Q: What does r2SCAN with the coupling to phonons give for NbMgB4 in Immm, no. 71 (spin-orbit: if heavy)?
A: The γ (r2SCAN, with SOC correction if any) is 3.46 mJ/(mol K²).

Q: What does HSE give for CdCuK2SiAs3 in Pm, no. 6?
A: The calculated minimum direct band gap is 0.81 eV and the calculated band gap in the presence of spin-orbit coupling is 0.79 eV.

Q: What does r²SCAN give for the (100) surface of Sr3LaO4 in I4/mmm?
A: The surface energy is 0.52 J/m2.

Task: estimate the r²SCAN result for Ba2HfZrO6 in Fm-3m.
Answer: static dielectric constant 44.6

Q: What does r²SCAN give for Sc7Se8 in Fm-3m, no. 225?
A: The spectral width of the transparent region above the lowest plasmon frequency is 0.00 eV, the spectral bandwidth of optical hyperbolicity is 0.00 eV, the chroma C* is 29, the lightness index L* is 37, the a* is 10 and the b* (yellowness/blueness) is -27.

Q: What does r²SCAN give for the (100) surface of CsTaAs2 in I-42d?
A: The surface energy is 0.71 J/m2.

Q: What does G0W0@r2SCAN (with r2SCAN's spin-orbit coupling added) give for 2H-MoS2?
A: The calculated smallest direct gap from G0W0 with spin-orbit coupling is 2.02 eV and the calculated energy difference between the lowest direct and fundamental quasiparticle gaps (G₀W₀ including spin–orbit coupling) is 0.62 eV.

Q: What does r²SCAN give for ZnGeTeO6 in P4_2nm, no. 102?
A: The ΔEf is -1.45 eV atom⁻¹.

Task: estimate the HSE result for Sc3Cu2AgSe6 in P2/m, no. 10.
Answer: calculated bandgap 1.52 eV

Q: What does r²SCAN give for Bi2SnCa (0 0 1) in I-42d, no. 122 (remark: perhaps lowered by a distortion)?
A: The surface energy is 0.20 J/m2.

Task: estimate the r²SCAN result for wurtzite MgS (10-10).
Answer: valence band maximum below the vacuum level 6.57 eV

Q: What does r2SCAN+rVV10 give for W3NaTe3 in C2/m, no. 12?
A: The crystallographic density Dx is 8.44 g cm⁻³, the energy above the lowest-energy combination of other phases is 36 meV per atom and the cohesive energy (E_coh) is 5.10 eV atom⁻¹.

Q: What does r2SCAN, without spin-orbit coupling, over all directions give for AlInZn4MgO8 in P2_1/c, no. 14?
A: The CBM effective mass is 0.32 m0.

Q: What does HSE give for AlInTe2 in R3m, no. 160?
A: The calculated bandgap is 1.49 eV.

Q: What does Eliashberg theory (on r2SCAN's linear response, with PBEsol's spin-orbit correction) give for Os2TiZr in Fm-3m, no. 225 (spin-orbit: if heavy)?
A: The Tc (iso. Eliashberg, r2SCAN, incl. any SOC correction) is 0.0 K, the Tc (anisotropic Eliashberg, r2SCAN, any SOC correction included) is 0.0 K, the EPC constant λ (r2SCAN, SOC-corrected where applicable) is 0.08, the logarithmic moment ω_log of the Eliashberg spectral function at the r2SCAN level, after any spin-orbit correction is 21.5 meV, the γ (r2SCAN, with SOC correction if any) is 1.28 mJ/(mol K²) and the twice the first moment of the Eliashberg function α²F(ω) is 46 meV².

Task: estimate the r²SCAN result for MgLi2Se2 in R3m, no. 160.
Answer: clamped-ion permittivity ε∞ computed with the r2SCAN functional 4.57

Q: What does r²SCAN give for MoNb4ScB12 in P6/mmm, no. 191?
A: The B0 is 280 GPa.

Q: What does r²SCAN give for NiAsTe in P2_13, no. 198?
A: The volume per atom is 18.8 A^3/atom.

Q: What does optB86b-vdW give for Al4GaAg in Cmcm, no. 63?
A: The calculated bandgap is 0.00 eV.

Task: estimate the r2SCAN+rVV10 result for Bi4BaRb3O12 in P4/mmm, no. 123.
Answer: shear elastic modulus 83 GPa and E 203 GPa

Q: What does DD-RSH-CAM with spin-orbit coupling give for CdGeTeSe in P3m1, no. 156?
A: The calculated bandgap is 1.06 eV.

Q: What does r²SCAN give for Zr5N4 (0 0 1) in I4/m, no. 87?
A: The WF is 2.65 eV.

Task: estimate the r2SCAN+U result for FeO in I-4m2, no. 119.
Answer: B0 113 GPa
Measurements on FeO (wüstite, Fm-3m) find a bulk modulus of 153 GPa (298 K, isothermal, K' fixed at 4).

Task: estimate the r²SCAN result for TlCuTiS3 in Cmcm.
Answer: crystallographic density Dx 5.69 g cm⁻³, energy above the lowest-energy combination of other phases 12 meV per atom and cohesive energy (E_coh) 4.23 eV atom⁻¹